In experiments on Ni (fcc, Fm-3m), the saturation moment per atom is 0.62 μB. According to GGA-PBEsol, gamma-nickel (ferromagnetically ordered) has a net magnetic moment μ of 0.65 Bohr magnetons per atom.
At the GGA-PBEsol level, VNbO4 (Cmmm) (+2.4% uniaxial strain along [100]) shows a net magnetic moment μ of 0.30 Bohr magnetons per atom.